r2SCAN+rVV10 predicts that the (010) facet of monoclinic F$_{5}$K$_{2}$OSb (Cm, #8) has a surface energy of 0.44 J/m2. r2SCAN+rVV10 gives the (110) surface of InGaSb2 (Pmc21) a surface energy of 0.51 J/m2. DFT (r2SCAN) predicts that the (110) facet of tetragonal Li$_{3}$NbS$_{8}$Zn$_{4}$ (P$\bar{4}$, #81) has a surface energy of 0.42 J/m2. DFT (r2SCAN) predicts that the (100) facet of monoclinic Al$_{20}$Mo$_{9}$Zn$_{7}$ (C2/m, #12) has a surface energy of 1.77 J/m2. r2SCAN+rVV10 predicts that the (111) facet of orthorhombic AsCsNa$_{2}$ (Pmmn, #59) has a surface energy of 0.35 J/m2. DFT (r2SCAN) gives the (001) facet of orthorhombic AlCaGaO$_{4}$ (Imma, #74) (remark: may be polar) a surface energy of 1.73 J/m2. DFT (r2SCAN) predicts that the (001) facet of monoclinic CsC$_{6}$O$_{3}$NH$_{4}$ (P2$_{1}$/c, #14) has a surface energy of 0.08 J/m2. r2SCAN+rVV10 predicts that the (411) facet of cubic GeTe$_{16}$Zn$_{15}$ (I$\bar{4}$3m, #217) (remark: may be polar) has a surface energy of 0.66 J/m2. DFT (r2SCAN) predicts that the (20$\bar{1}$) facet of monoclinic Pt$_{2}$ReTa$_{4}$ (P2$_{1}$/m, #11) has a surface energy of 2.43 J/m2. DFT (r2SCAN) gives the (01-16) surface of GaAl3P4 (P3m1) a surface energy of 1.12 J/m2. DFT (r2SCAN) predicts that the (001) surface of TiTa2Nb2Ni14Te (P-4m2) (no spin) has a surface energy of 0.06 J/m2. r2SCAN+rVV10 gives the (100) facet of half-Heusler FeSbV a surface energy of 1.83 J/m2. DFT (r2SCAN) predicts that the (111) surface of Zr12Ni13Si11 (Pm) (no spin) has a surface energy of 2.22 J/m2. DFT (r2SCAN) predicts that the (131) surface of CsSrI3 (Cmcm) has a surface energy of 0.19 J/m2. r2SCAN+rVV10 predicts that the (001) facet of orthorhombic cesium lead tribromide has a surface energy of 0.22 J/m2. DFT (r2SCAN) predicts that the (0001) facet of trigonal AlGe$_{2}$Pd$_{2}$ (P$\bar{3}$m1, #164) has a surface energy of 0.22 J/m2. DFT (r2SCAN) predicts that the (110) facet of cubic CoMgOsTa (F$\bar{4}$3m, #216) has a surface energy of 2.46 J/m2. DFT (r2SCAN) gives the (130) facet of orthorhombic Hf$_{5}$N$_{4}$Zr (Pmmm, #47) a surface energy of 1.69 J/m2. DFT (r2SCAN) predicts that the (31$\bar{2}$) facet of monoclinic Cu$_{2}$NaO$_{4}$V (C2/c, #15) has a surface energy of 0.36 J/m2. r2SCAN+rVV10 predicts that the (10$\bar{1}$1) facet of rhombohedral Ba$_{3}$Pt$_{2}$ (R$\bar{3}$, #148) has a surface energy of 0.55 J/m2. DFT (r2SCAN) predicts that the (0001) surface of LuTa4Re3Os2 (R-3m) has a surface energy of 3.14 J/m2. r2SCAN+rVV10 gives the (111) facet of tetragonal Nb$_{4}$O$_{5}$ (P4$_{2}$/nmc, #137) a surface energy of 2.18 J/m2. DFT (r2SCAN) predicts that the (10$\bar{2}$) facet of monoclinic CuGa$_{7}$Gd$_{8}$O$_{24}$ (P2$_{1}$/c, #14) has a surface energy of 1.40 J/m2. DFT (r2SCAN) predicts that the (20$\bar{2}$5) facet of rhombohedral Ag$_{2}$As$_{4}$CaSi$_{6}$Y$_{7}$ (R3m, #160) has a surface energy of 0.93 J/m2. DFT (r2SCAN) predicts that the (11$\bar{2}$0) facet of hexagonal Ba$_{6}$Ga$_{2}$Ir (P$\bar{6}$2m, #189) has a surface energy of 0.36 J/m2. r2SCAN+rVV10 gives the (010) facet of monoclinic As$_{3}$GeInZn (Cm, #8) a surface energy of 0.74 J/m2. DFT (r2SCAN) gives the (110) facet of cubic HgOs$_{4}$Sb$_{12}$ (Im$\bar{3}$, #204) a surface energy of 0.79 J/m2. r2SCAN+rVV10 gives the (110) facet of monoclinic Cs$_{2}$Se$_{3}$Sn (C2/m, #12) (remark: perhaps lowered by a distortion) a surface energy of 0.21 J/m2. DFT (r2SCAN) predicts that the (001) surface of W2MoAu2Si5 (Pmmn) has a surface energy of 1.15 J/m2. DFT (r2SCAN) gives the (101) facet of monoclinic AgIn$_{23}$S$_{48}$Sb$_{8}$ (Pm, #6) a surface energy of 0.16 J/m2. DFT (r2SCAN) gives the (112) facet of tetragonal Cu$_{2}$GeO$_{4}$Zn (I$\bar{4}$2d, #122) (remark: may be polar) a surface energy of 0.81 J/m2. DFT (r2SCAN) gives the (111) facet of orthorhombic NbSi$_{2}$Ta$_{3}$ (Fmm2, #42) a surface energy of 2.68 J/m2.